First-principles data

Formula, Symmetry, Case, Theory, Remark, Result
reaction in water of the HF2⁻ anion with the silicon nitride model compound Si(NH2)2(OH)-NHSiH3 to break the Si–N bond, -, "4 extra explicit H2O, [etchant] = 1 M, associative pathway", r2SCAN-D4/SMD//B3LYP-D4, "this method missed its lab check; in ωB97M-V/SMD it lies below a neighboring minimum, so is no barrier from that side", free energy of the H-transfer transition state TS3 relative to the isolated reactants at 25 °C 14.2 kJ mol⁻¹; Gibbs free energy change at 25 °C on going from the separated reactants to transition state 4 (breaking of the Si-N bond) 2.0 kJ mol⁻¹
SiF4 + SiH(CH3)3 → SiHF3 + SiF(CH3)3 (gas-phase ligand exchange), -, -, transition-state theory with Eckart tunneling on r2SCAN-D4//ωB97X-D3(BJ), not checked against measurements, log10 of the high-pressure-limit rate constant (cm³ molecule⁻¹ s⁻¹) at 100 °C -33.3; log10 of the high-pressure-limit rate constant (cm³ molecule⁻¹ s⁻¹) at 200 °C -29.2; log10 of the high-pressure-limit rate constant (cm³ molecule⁻¹ s⁻¹) at 300 °C -26.5; log10 of the high-pressure-limit rate constant (cm³ molecule⁻¹ s⁻¹) at 400 °C -24.6
dissociation of adsorbed Al(CH3)I into adsorbed AlI and CH3 on Al/Cu-terminated η2-CuAl(001) (axis setting b < c < a), -, -, RPBE//rev-vdW-DF2, -, "forward barrier Ea,fwd, referenced to the adsorbed reactant 0.61 eV"
gaseous Mo(MeCp)(CO), -, name: carbonyl(methylcyclopentadienyl)molybdenum, G0W0@ωB97X-D3(BJ)//ωB97X-D3(BJ), not checked against measurements; a ground state's spin is unsure, "binding energy of occupied level 13 counted down from the HOMO, degenerate levels counted once 14.6 eV; binding energy of occupied level 14 counted down from the HOMO, degenerate levels counted once 16.9 eV; binding energy of occupied level 15 counted down from the HOMO, degenerate levels counted once 17.0 eV; binding energy of occupied level 16 counted down from the HOMO, degenerate levels counted once 17.8 eV; binding energy of occupied level 17 counted down from the HOMO, degenerate levels counted once 18.2 eV; binding energy of occupied level 18 counted down from the HOMO, degenerate levels counted once 21.5 eV"
wurtzite GaN, P63mc, "Al on Ga's site next to Mn on Ga's site, charge -1, spin 5/2, about C1 symmetry, nucleus: Ga with 4 N at 1.90 to 1.96 Å, 3.18 Å from the atom with the most spin", HSE06, -, ⁶⁹Ga nuclear quadrupole coupling eQV_zz/h -13.3 MHz; asymmetry parameter η 0.30; Voronoi atomic spin population ρ 0.010 electrons; s-projected spin magnetization within the atom's PAW sphere 0.002 electrons; spin-up minus spin-down p occupation in the atom's PAW sphere 0.002 electrons; d-projected spin magnetization within the atom's PAW sphere 0.003 electrons
amorphous InGaZnO_x (In/Ga/Zn molar ratio 1/4/1), -, "Ga atom (bonded to 5 O at 1.86 to 2.09 Å), quenched sample no. 7, free of defects", r2SCAN with semicore states, such values missed their lab check; a learned potential made the glass, quadrupole interaction constant C_Q of the ⁷¹Ga nucleus -11.0 MHz
monoclinic ZrO2, -, "nitrogen atom occupying an oxygen lattice site paired with a scandium atom occupying a zirconium lattice site, charge +1, at a 3-fold site of O, C1 symmetry, local vibrational mode: the only one, mainly a stretch of O-N", r2SCAN, -, kinetic energy distribution (KED) fraction for the N atom in the defect 0.55; squared amplitude of the normalised mass-weighted eigenvector on one O atom at a distance of 1.39 Å from the defect N 0.44
gaseous ZnMe(OPh), -, name: methyl(phenoxo)zinc, G0W0@ωB97X-D3(BJ)//ωB97X-D3(BJ), not checked against measurements, "binding energy of occupied level 2 counted down from the HOMO, degenerate levels counted once 9.0 eV; binding energy of occupied level 3 counted down from the HOMO, degenerate levels counted once 10.5 eV; binding energy of occupied level 4 counted down from the HOMO, degenerate levels counted once 11.4 eV; binding energy of occupied level 5 counted down from the HOMO, degenerate levels counted once 12.4 eV; binding energy of occupied level 6 counted down from the HOMO, degenerate levels counted once 13.6 eV; binding energy of occupied level 7 counted down from the HOMO, degenerate levels counted once 13.8 eV"
amorphous ternary oxide containing indium and gallium in a mole ratio of 3 to 1, -, "O atom (bonded to 3 Ga; 3.08 Å from the defect) at an O vacancy holding one H (charge +1; as H on metal; the missing O was bonded to 3 In and 1 Ga; nearest metals In at 2.1 Å, In at 2.1 Å, Ga at 2.4 Å, In at 2.6 Å and In at 3.6 Å)", r2SCAN, "not checked against measurements; a learned potential made the glass; without the cell's charged background, about 0.2 eV higher per unit of positive charge; with the core hole its sign may differ", "O 1s binding energy shift without final-state effects, relative to the O average in the defect-free film -0.23 eV; ΔEB(O 1s, initial state) with respect to the same site in the defect-free cell 0.02 eV"
amorphous HfO2/amorphous In3GaZn2O8 heterostructure, -, Zn atom (bonded to 4 O at 1.86 to 2.02 Å; 2.0 Å from the defect's centre; 1.9 Å into the amorphous In3GaZn2O8 from the interface) at N on O's site with added H (charge +5; spin moment 1 μB; 1.8 Å into the amorphous In3GaZn2O8 from the interface) in a stack, PBEsol ΔSCF on HSE06 geometries, atoms' shifts narrowly missed their lab check; one small model of the interface; includes a wider rearrangement of the stack; atoms move off their sites, initial-state contribution to the Zn 2p core-level shift relative to the same atom without the defect 1.10 eV; final-state relaxation contribution to the Zn 2p BE shift vs. the same atom with no defect -0.03 eV
amorphous ternary oxide containing indium and gallium in a mole ratio of 1 to 5, -, "Ga atom (bonded to 4 O; 3.38 Å from the defect) at an O vacancy (charge +2; the missing O was bonded to 1 In and 2 Ga; nearest metals Ga at 2.4 Å, Ga at 2.6 Å, In at 2.6 Å, In at 3.0 Å and Ga at 3.1 Å)", r2SCAN, "not checked against measurements; a learned potential made the glass; includes a lasting rearrangement of the glass; without the cell's charged background, about 0.2 eV higher per unit of positive charge; with the core hole its sign may differ", "Ga 1s binding energy shift without final-state effects, relative to the Ga average in the defect-free film -0.01 eV; ΔEB(Ga 1s, initial state) with respect to the same site in the defect-free cell -0.10 eV"
Sn(C2H3O2)(OH)4(H2O)⁻ (aq), -, "octahedral, singlet, ligand bound by 1 carboxyl O; ligand, in any protonation state: acetate", B3LYP-D4/C-PCM with no outer waters, -, d(Sn–O_carboxyl) 2.176 Å; shortest bond distance r(Sn–OH) 2.043 Å; largest Sn–O(hydroxido) bond distance 2.048 Å; Sn–O(H2O) bond length 2.277 Å
the gas-phase dissociative ionization e⁻ + PMe2(NiPr2) → PMe2⁺ + NiPr2 + 2 e⁻, -, -, PBE0-D3(BJ)//ωB97X-D3(BJ), not checked against measurements, thermochemical threshold at 0 K 10.75 eV
C-type Sc2O3, -, "aluminum atom occupying a scandium lattice site paired with a fluorine atom occupying an oxygen lattice site, q = +1, Sc site (6 × O, 2.12 Å)", r2SCAN, "such values missed their lab check, which had only other elements", average change in scandium 2p binding energy from its perfect-crystal value for 2 atoms 2.6 Å from the defect center (initial-state approximation) 0.43 eV; initial-state ΔBE(Sc 2p) vs. defect-free crystal (single atom at r = 3.0 Å from defect center) 0.35 eV; average change in scandium 2p binding energy from its perfect-crystal value for 2 atoms 4.0 Å from the defect center (initial-state approximation) 0.22 eV
Si3Ge (P-4m2) with Tl on 12.5% of the Ge sites (1.5×10²¹ cm⁻³), -, "ordered alloy, periodic array of neutral dopants, at the undoped r2SCAN lattice, no spin-orbit coupling", LAK on r2SCAN geometries, not checked against measurements, distance of the Fermi level below the top of the valence band when as many holes are added to the undoped host's rigid bands 0.422 eV; D(EF) for rigid bands of the pure host at matched hole density 6e+21 per eV per cm³
diffusion of the pair of substitutional P and a vacancy on Al sites in bulk CsCl-type IrAl, -, -, RPBE, not checked against measurements, Em 2.32 eV